Calculated properties

LaCoSb (I4₁md) by HSE (remark: doubtful: it relaxed to a cell whose proportions differ from the given one's by over 8%; without LO-TO splitting) -> highest zone-center phonon frequency 251 cm-1
SrTiV₂O₈ (P-3m1), (11-20) in-plane biaxial strain of +3.6% by GGA-PBEsol -> volume 15.1 Å³/atom
Ti8CoPd3 (P4/mmm), +3% biaxial strain in the (110) plane by GGA-PBEsol -> net magnetic moment 0.04 μB/atom
NaRuO₃ (P2₁/m) by LDA (remark: doubtful) -> formation energy -1.55 eV/atom
Rh₅Ge (C2/m), (001) in-plane biaxial strain of +3% by GGA-PBEsol -> volume 14.2 Å³/atom
TiCo₅ (F-43m) by r²SCAN (remark: doubtful) -> density of states within about 0.2 eV of the Fermi level 1.008 states/eV per atom, spin polarisation near the Fermi level -57.09 %, largest spin moment on one atom 1.886 μB, orbital moment of the most magnetic element 0.068 μB
PtAu₄Mg₄ (I4/mmm), constrained to the PtAu₄Ag₄ lattice by GGA-PBEsol -> density of states within about 0.2 eV of the Fermi level 0.367 states/eV per atom
W2CrTe4Se2 (P3m1), spins alternating (10-10) planes by r²SCAN+rVV10 -> net magnetic moment 0.00 μB/atom